Within harmonic transition-state theory on optB88-vdW//rev-vdW-DF2, the reaction Rh(C2H4)2(Cp)* + O* → Rh(C2H4)2* + cyclo[CH(O)CHCHCHCH]* on Rh(100) (remark: the same calculation in rev-vdW-DF2 missed its lab check on barriers; an adsorbate's ring lies on the surface, and has nearly left its metal; the saddle is only one stage's, and another may be higher; DFT didn't follow the whole path) is found to have a log₁₀(k1/s⁻¹), forward step, per site with θ = 1 for each adsorbed reactant, T = 200 °C of -1.2, a log₁₀(k1/s⁻¹), forward step, per site with θ = 1 for each adsorbed reactant, T = 300 °C of 1.0 and a log₁₀(k1/s⁻¹), forward step, per site with θ = 1 for each adsorbed reactant, T = 400 °C of 2.6. Within harmonic transition-state theory on r²SCAN+rVV10//rev-vdW-DF2, the reaction Ru(chd)(CO)3* → Ru(chd)(CO)2* + CO* on Al-terminated RuAl(100) precovered with 16.1 H per nm² (1.61 nm² cell, chd: 1,3-cyclohexadiene) (remark: the same calculation in rev-vdW-DF2 missed its lab check on clean surfaces' barriers; the saddle has no imaginary mode on a rigid slab; the saddle is mainly another motion than the bond's breaking; may be too fast, as any rise to the separated fragments isn't counted) is found to have a log₁₀ of the forward rate constant kf (s⁻¹) at 200 °C of 13.0, a log₁₀ of the forward rate constant kf (s⁻¹) at 300 °C of 13.1, a log₁₀ of the forward rate constant kf (s⁻¹) at 400 °C of 13.1 and a log10 γ (reaction probability per gas-phase collision with the surface, no blocking by the layer, 300 °C) of 0.0. W(CH₂)(CH₃)₅* dissociation into W(CH₃)₅* and CH₂* on W(110) was studied in harmonic transition-state theory on r²SCAN+rVV10//rev-vdW-DF2 (remark: the same calculation in rev-vdW-DF2 missed its lab check on barriers), where its log₁₀ of the forward rate constant kf (s⁻¹) at 200 °C equals 12.3, its log₁₀ of the forward rate constant kf (s⁻¹) at 300 °C equals 12.5 and its log₁₀ of the forward rate constant kf (s⁻¹) at 400 °C equals 12.6. Within harmonic transition-state theory on r²SCAN+rVV10//rev-vdW-DF2, the reaction Hf(NH2)Cp2Cl* → HfCp2Cl* + NH2* on Hf/N-terminated HfN(100) (remark: the same calculation in rev-vdW-DF2 missed its lab check on barriers) is found to have a log₁₀ of the forward rate constant kf (s⁻¹) at 200 °C of 4.9, a log₁₀ of the forward rate constant kf (s⁻¹) at 300 °C of 6.2, a log₁₀ of the forward rate constant kf (s⁻¹) at 400 °C of 7.2 and a base-10 logarithm of the per-site reverse rate constant in s⁻¹ at 300 °C and unit coverages of 9.2. Within harmonic transition-state theory on optB88-vdW//rev-vdW-DF2, the reaction Si2Cl6* → 2 SiCl3* on Ni/Si-terminated NiSi(111) precovered with 1.9 acac per nm² (1.54 nm² cell, acac: acetylacetonate) (remark: the same calculation in rev-vdW-DF2 missed its lab check on clean surfaces' barriers; DFT didn't follow the whole path; may be too fast, as any rise to the separated fragments isn't counted; further bonds break past the saddle) is found to have a log₁₀ of the forward rate constant kf (s⁻¹) at 200 °C of 0.4, a log₁₀ of the forward rate constant kf (s⁻¹) at 300 °C of 2.4, a log₁₀ of the forward rate constant kf (s⁻¹) at 400 °C of 3.9 and a log10 γ (reaction probability per gas-phase collision with the surface, no blocking by the layer, 300 °C) of -7.4. the reaction Ru(cod)(CO)3* → Ru(cod)(CO)2* + CO* on Ru(0001) precovered with 10.1 H per nm² (1.59 nm² cell, cod: 1,5-cyclooctadiene) was studied in harmonic transition-state theory on r²SCAN+rVV10//rev-vdW-DF2 (remark: the same calculation in rev-vdW-DF2 missed its lab check on clean surfaces' barriers; a bond is so stretched that an adsorbate may be little more than its pieces; a ligand is bound by another atom than usual; the search may have missed a lower arrangement of the layer; may be too fast, as any rise to the separated fragments isn't counted), where its log₁₀ of the forward rate constant kf (s⁻¹) at 200 °C equals 12.1, its log₁₀ of the forward rate constant kf (s⁻¹) at 300 °C equals 12.2 and its log₁₀ of the forward rate constant kf (s⁻¹) at 400 °C equals 12.3. Within harmonic transition-state theory on RPBE//rev-vdW-DF2, the reaction Cu(P(CH3)3)(Cp)* → Cu(Cp)* + P(CH3)3* on Al-terminated θ-CuAl2(001) precovered with 21.9 Cu per nm² (1.83 nm² cell) (remark: an adsorbate's ring lies on the surface, and has nearly left its metal; it may split as it lands; the layer has a lower arrangement that the search missed; the layer is metastable; may be too fast, as any rise to the separated fragments isn't counted) is found to have a log₁₀ of the forward rate constant kf (s⁻¹) at 200 °C of 9.8, a log₁₀ of the forward rate constant kf (s⁻¹) at 300 °C of 10.2 and a log₁₀ of the forward rate constant kf (s⁻¹) at 400 °C of 10.5. Within harmonic transition-state theory on rev-vdW-DF2, the reaction Pt(CH3)3(Cp)* + O* → Pt(CH2)(CH3)2(Cp)* + OH* on Pt(111) (remark: this method missed its lab check on barriers) is found to have a log₁₀(k1/s⁻¹), forward step, per site with θ = 1 for each adsorbed reactant, T = 200 °C of -0.5, a log₁₀(k1/s⁻¹), forward step, per site with θ = 1 for each adsorbed reactant, T = 300 °C of 1.7 and a log₁₀(k1/s⁻¹), forward step, per site with θ = 1 for each adsorbed reactant, T = 400 °C of 3.4. Within harmonic transition-state theory on rev-vdW-DF2, the reaction ScCp3* → Sc(cyclo[CCHCHCHCH])Cp2* + H* on Al/Sc-terminated Al3Sc(111) precovered with 6.9 CH3 per nm² (surface cell area 2.03 nm²) (remark: this method missed its lab check on clean surfaces' barriers; the surface itself rearranges; the layer rearranges into a higher form than its reference, and a lower one may exist; may be too fast, as any rise to the separated fragments isn't counted) is found to have a log₁₀ of the forward rate constant kf (s⁻¹) at 200 °C of -0.1, a log₁₀ of the forward rate constant kf (s⁻¹) at 300 °C of 2.0, a log₁₀ of the forward rate constant kf (s⁻¹) at 400 °C of 3.4 and a log10 γ (reaction probability per gas-phase collision with the surface, no blocking by the layer, 300 °C) of -10.5. adsorbed CH₃NH₂ splitting into adsorbed CH₃ and NH₂ on tetragonal MoSi₂(110) with Mo/Si termination was studied in harmonic transition-state theory on r²SCAN+rVV10//rev-vdW-DF2 (remark: the same calculation in rev-vdW-DF2 missed its lab check on barriers), where its log₁₀ of the forward rate constant kf (s⁻¹) at 200 °C equals -12.1, its log₁₀ of the forward rate constant kf (s⁻¹) at 300 °C equals -7.7, its log₁₀ of the forward rate constant kf (s⁻¹) at 400 °C equals -4.5, its base-10 logarithm of the per-site reverse rate constant in s⁻¹ at 300 °C and unit coverages equals -9.3 and its log10 of the reaction probability per incident gas molecule at 300 °C equals -12.5. the SiH₂Cl₂* → SiHCl₂* + H* step on Co/Si-terminated CoSi(100) carrying 2.6 preadsorbed acetylacetonate (acac) ligands per nm² (1.56 nm² cell, acac: acetylacetonate) was studied in harmonic transition-state theory on optB88-vdW//rev-vdW-DF2 (remark: the same calculation in rev-vdW-DF2 missed its lab check on clean surfaces' barriers; it may split as it lands), where its log₁₀ of the forward rate constant kf (s⁻¹) at 200 °C equals 8.4, its log₁₀ of the forward rate constant kf (s⁻¹) at 300 °C equals 9.0 and its log₁₀ of the forward rate constant kf (s⁻¹) at 400 °C equals 9.4. the reaction Ir(MeCp)(chd)* → Ir(cyclo[C(CH2)CHCHCHCH])(chd)* + H* on Ir(211) precovered with 7.7 O per nm² (1.82 nm² cell, chd: 1,3-cyclohexadiene) was studied in harmonic transition-state theory on optB88-vdW//rev-vdW-DF2 (remark: the same calculation in rev-vdW-DF2 missed its lab check on clean surfaces' barriers; an adsorbate's ring lies on the surface, and has nearly left its metal; an adsorbed state may be short-lived; may be too fast, as any rise to the separated fragments isn't counted), where its log₁₀ of the forward rate constant kf (s⁻¹) at 200 °C equals -0.4, its log₁₀ of the forward rate constant kf (s⁻¹) at 300 °C equals 1.9 and its log₁₀ of the forward rate constant kf (s⁻¹) at 400 °C equals 3.5. the elementary step H₂* → 2 H* on the Si-terminated (112) surface of tetragonal WSi₂ bearing 8.0 preadsorbed Cl per nm² (surface cell area 1.24 nm²) was studied in harmonic transition-state theory on optB88-vdW//rev-vdW-DF2 (remark: the same calculation in rev-vdW-DF2 missed its lab check on clean surfaces' barriers; the surface itself rearranges; the layer has a lower arrangement that the search missed; may include a further rebuilding of the surface; the saddle is mainly another motion than the bond's breaking), where its log₁₀ of the forward rate constant kf (s⁻¹) at 200 °C equals 2.7, its log₁₀ of the forward rate constant kf (s⁻¹) at 300 °C equals 4.0 and its log₁₀ of the forward rate constant kf (s⁻¹) at 400 °C equals 4.9. the reaction Zr(CH3O)* + H* → Zr* + CH3OH* on Si-terminated ZrSi2(021) (axes c < a < b) was studied in harmonic transition-state theory on optB88-vdW//rev-vdW-DF2 (remark: the same calculation in rev-vdW-DF2 missed its lab check on barriers; the path's real top is probably higher; only an estimate, as no saddle converged), where its log₁₀(k1/s⁻¹), forward step, per site with θ = 1 for each adsorbed reactant, T = 200 °C equals -12.3, its log₁₀(k1/s⁻¹), forward step, per site with θ = 1 for each adsorbed reactant, T = 300 °C equals -7.7, its log₁₀(k1/s⁻¹), forward step, per site with θ = 1 for each adsorbed reactant, T = 400 °C equals -4.5 and its base-10 logarithm of the per-site reverse rate constant in s⁻¹ at 300 °C and unit coverages equals 11.2. the reaction CHC* → C2* + H* on Al-terminated Ni2Al3(10-11) was studied in harmonic transition-state theory on r²SCAN+rVV10//rev-vdW-DF2 (remark: the same calculation in rev-vdW-DF2 missed its lab check on barriers), where its log₁₀ of the forward rate constant kf (s⁻¹) at 200 °C equals 3.2, its log₁₀ of the forward rate constant kf (s⁻¹) at 300 °C equals 4.9, its log₁₀ of the forward rate constant kf (s⁻¹) at 400 °C equals 6.2 and its base-10 logarithm of the per-site reverse rate constant in s⁻¹ at 300 °C and unit coverages equals 7.3. Within harmonic transition-state theory on rev-vdW-DF2, the reaction SiH2Cl2* → SiH2Cl* + Cl* on Si-terminated NiSi2(111) precovered with 5.2 CH2CHCH2 per nm² (1.15 nm² cell) (remark: this method missed its lab check on clean surfaces' barriers; the surface itself rearranges; the layer has a lower arrangement that the search missed; the layer rearranges into a higher form than its reference, and a lower one may exist; the search may have missed a lower arrangement of the layer; the barrier may be too low, as DFT didn't follow the whole path) is found to have a log₁₀ of the forward rate constant kf (s⁻¹) at 200 °C of -3.8, a log₁₀ of the forward rate constant kf (s⁻¹) at 300 °C of -0.9, a log₁₀ of the forward rate constant kf (s⁻¹) at 400 °C of 1.2 and a base-10 logarithm of the per-site reverse rate constant in s⁻¹ at 300 °C and unit coverages of -3.3.